First-principles data

P21/c HfO2 with 3.12% of the cations replaced by Si and 3.12% by Ce, cell and ions relaxed to zero stress, single Hf30SiCeO64 SQS cell
functional: r2SCAN
remark: not checked against measurements
calculated band-gap energy (counting any defect levels): 2.43 eV